The Mg_Si–O_i complex in 4H-SiC (4H polytype, charge -1, spin 1/2, on the quasi-cubic site of Si, about Cs symmetry, nucleus: Si with 1 O at 1.63 Å and 3 C at 1.84 to 1.85 Å, 2.63 Å from the atom with the most spin) was studied in r2SCAN on HSE06 geometries (remark: the isotropic part lacks core polarization), where its isotropic ²⁹Si hyperfine coupling a equals -60.6 MHz and its axial ²⁹Si hyperfine coupling b (A∥ = a + 2b) equals -4.17 MHz.
The Te_Si–Zn_Si complex in c-Si (charge +1, spin 1/2, about Cs symmetry, nucleus: Si with 4 Si at 2.36 to 2.37 Å, 3.8 Å from the atom with the most spin, mean of 2 alike) was studied in DD-PBE0 on HSE06 geometries (remark: probably depends on the cell's size; the isotropic part lacks core polarization), where its isotropic ²⁹Si hyperfine coupling a equals -5.73 MHz and its axial ²⁹Si hyperfine coupling b (A∥ = a + 2b) equals -3.75 MHz.